Computed values

c-boron phosphide; PBEsol on HSE06 bands with spin–orbit coupling; directionally averaged electron mobility at room temperature 1383 cm2/V·s; longitudinal electron mobility (parallel to stress, 300 K) 1383 cm2/V·s; electron mobility μ$_e$ at room temperature averaged over directions normal to the stress axis 1383 cm2/V·s; hole mobility at room temperature averaged over x, y and z 1025 cm2/V·s; μ$_h$ along the stress axis at room temperature 1025 cm2/V·s; average hole mobility perpendicular to the stress at room temperature 1025 cm2/V·s [observed: electron mobility 40 cm²/(V s) (300 K), hole mobility 70 cm²/(V s) (300 K)]
zinc-blende ZnS (F-43m), +1% uniaxial strain along [110]; PBEsol on HSE06 bands with spin–orbit coupling; directionally averaged electron mobility at room temperature 459.3 cm2/V·s; longitudinal electron mobility (parallel to stress, 300 K) 468.8 cm2/V·s; electron mobility μ$_e$ at room temperature averaged over directions normal to the stress axis 454.6 cm2/V·s; hole mobility at room temperature averaged over x, y and z 49.56 cm2/V·s; μ$_h$ along the stress axis at room temperature 36.84 cm2/V·s; average hole mobility perpendicular to the stress at room temperature 55.92 cm2/V·s [observed: unstrained ZnS (zincblende, F-43m): electron mobility 0.014 m²/(V s) (293 K); unstrained ZnS (β, zincblende, F-43m): hole mobility 10 cm²/(V s)]
cubic gallium arsenide, at 6 GPa; PBEsol on HSE06 bands with spin–orbit coupling; directionally averaged electron mobility at room temperature 292.5 cm2/V·s; hole mobility at room temperature averaged over x, y and z 515.3 cm2/V·s [observed: GaAs (F-43m) at ambient pressure: hole mobility 400 cm²/(V s) (bulk); GaAs (ZnS type, F-43m) at ambient pressure: electron mobility 8500 cm²/(V s)]
aluminum hydride (R$\bar{3}$c, rhombohedral), at 5 GPa; PBEsol on HSE06 bands with spin–orbit coupling; directionally averaged electron mobility at room temperature 524.0 cm2/V·s; basal-plane electron mobility at room temperature 322.8 cm2/V·s; electron mobility along the c axis at room temperature 926.5 cm2/V·s; hole mobility at room temperature averaged over x, y and z 63.04 cm2/V·s; hole drift mobility μ$_p$ (⊥ c, T = 300 K) 62.20 cm2/V·s; hole mobility along the c axis at room temperature 64.73 cm2/V·s
wurtzite zinc oxide (P6$_3$mc, hexagonal), at 12 GPa; PBEsol on HSE06 bands with spin–orbit coupling; directionally averaged electron mobility at room temperature 227.8 cm2/V·s; basal-plane electron mobility at room temperature 250.7 cm2/V·s; electron mobility along the c axis at room temperature 181.8 cm2/V·s [observed: ZnO (P63mc) at ambient pressure: electron mobility 167 cm²/(V s) (along c); ZnO (adamantine, P63mc) at ambient pressure: electron mobility 200 cm²/(V s) (300 K, Hall mobility); ZnO (wurtzite, P63mc) at ambient pressure: electron mobility 150 cm²/(V s) (single crystal, in the basal plane, 300 K, Hall mobility)]
B1 strontium sulfide, at 2 GPa; PBEsol on HSE06 bands with spin–orbit coupling; directionally averaged electron mobility at room temperature 63.99 cm2/V·s
MgO (Fm-3m), -1.2% biaxial strain in the (111) plane; PBEsol on HSE06 bands with spin–orbit coupling; directionally averaged electron mobility at room temperature 308.7 cm2/V·s; average electron mobility in the strained plane at room temperature 306.6 cm2/V·s; electron drift mobility at room temperature, perpendicular to the strain plane 312.9 cm2/V·s [observed: unstrained MgO (Fm-3m): electron mobility 10 cm²/(V s)]
AlBNP (P3m1, trigonal); PBEsol on HSE06 bands with spin–orbit coupling; directionally averaged electron mobility at room temperature 348.2 cm2/V·s; basal-plane electron mobility at room temperature 285.6 cm2/V·s; electron mobility along the c axis at room temperature 473.6 cm2/V·s; longitudinal electron mobility (parallel to stress, 300 K) 285.6 cm2/V·s; electron mobility μ$_e$ at room temperature averaged over directions normal to the stress axis 379.6 cm2/V·s; hole mobility at room temperature averaged over x, y and z 184.4 cm2/V·s
cesium auride (Pm$\bar{3}$m, cubic), (110) in-plane biaxial strain of +2.4%; PBEsol on HSE06 bands with spin–orbit coupling; directionally averaged electron mobility at room temperature 140.0 cm2/V·s; average electron mobility in the strained plane at room temperature 140.7 cm2/V·s; electron drift mobility at room temperature, perpendicular to the strain plane 138.7 cm2/V·s; hole mobility at room temperature averaged over x, y and z 285.2 cm2/V·s; average hole mobility in the strained plane at room temperature 276.9 cm2/V·s; μ$_p$ normal to the strained plane at room temperature 301.8 cm2/V·s
AlBN$_2$ (P3m1, trigonal), (10$\bar{1}$0) in-plane biaxial strain of -2.4%; PBEsol on HSE06 bands with spin–orbit coupling; directionally averaged electron mobility at room temperature 104.8 cm2/V·s; average electron mobility in the strained plane at room temperature 124.8 cm2/V·s; electron drift mobility at room temperature, perpendicular to the strain plane 64.79 cm2/V·s
GaBNP (P3m1, trigonal), (0001) in-plane biaxial strain of -3%; PBEsol on HSE06 bands with spin–orbit coupling; directionally averaged electron mobility at room temperature 1105 cm2/V·s; average electron mobility in the strained plane at room temperature 882.8 cm2/V·s; electron drift mobility at room temperature, perpendicular to the strain plane 1550 cm2/V·s; hole mobility at room temperature averaged over x, y and z 243.1 cm2/V·s; average hole mobility in the strained plane at room temperature 322.9 cm2/V·s; μ$_p$ normal to the strained plane at room temperature 83.63 cm2/V·s
ScIn$_2$GaN$_4$ (R$\bar{3}$m, rhombohedral); PBEsol on HSE06 bands with spin–orbit coupling; directionally averaged electron mobility at room temperature 511.6 cm2/V·s; basal-plane electron mobility at room temperature 501.4 cm2/V·s; electron mobility along the c axis at room temperature 532.0 cm2/V·s; hole mobility at room temperature averaged over x, y and z 45.71 cm2/V·s; hole drift mobility μ$_p$ (⊥ c, T = 300 K) 60.38 cm2/V·s; hole mobility along the c axis at room temperature 16.35 cm2/V·s
cubic gallium antimonide, (110) in-plane biaxial strain of +0.75%; PBEsol on HSE06 bands with spin–orbit coupling; directionally averaged electron mobility at room temperature 39510 cm2/V·s; average electron mobility in the strained plane at room temperature 39020 cm2/V·s; electron drift mobility at room temperature, perpendicular to the strain plane 40490 cm2/V·s; hole mobility at room temperature averaged over x, y and z 1551 cm2/V·s; average hole mobility in the strained plane at room temperature 899.3 cm2/V·s; μ$_p$ normal to the strained plane at room temperature 2856 cm2/V·s [observed: unstrained GaSb (cubic, F-43m): electron mobility 5000 cm²/(V s) (300 K), hole mobility 850 cm²/(V s) (300 K)]
B1 magnesium sulfide, [110]–[001] shear strain: +4.5%; PBEsol on HSE06 bands with spin–orbit coupling; directionally averaged electron mobility at room temperature 136.5 cm2/V·s; hole mobility at room temperature averaged over x, y and z 35.27 cm2/V·s
AlBAs$_2$ (R3m, rhombohedral), (0001) in-plane biaxial strain of -1.5%; PBEsol on HSE06 bands with spin–orbit coupling; directionally averaged electron mobility at room temperature 374.3 cm2/V·s; average electron mobility in the strained plane at room temperature 313.1 cm2/V·s; electron drift mobility at room temperature, perpendicular to the strain plane 496.7 cm2/V·s; hole mobility at room temperature averaged over x, y and z 689.0 cm2/V·s; average hole mobility in the strained plane at room temperature 939.1 cm2/V·s; μ$_p$ normal to the strained plane at room temperature 188.9 cm2/V·s
zinc blende cadmium sulfide, (111) in-plane biaxial strain of -2.25%; PBEsol on HSE06 bands with spin–orbit coupling; directionally averaged electron mobility at room temperature 387.6 cm2/V·s; average electron mobility in the strained plane at room temperature 369.0 cm2/V·s; electron drift mobility at room temperature, perpendicular to the strain plane 424.8 cm2/V·s; hole mobility at room temperature averaged over x, y and z 34.97 cm2/V·s; average hole mobility in the strained plane at room temperature 42.04 cm2/V·s; μ$_p$ normal to the strained plane at room temperature 20.84 cm2/V·s [observed: unstrained CdS (P63mc): hole mobility 0.005 m²/(V s) (300 K, pure); unstrained CdS (sphalerite, F-43m): electron mobility 20 cm²/(V s)]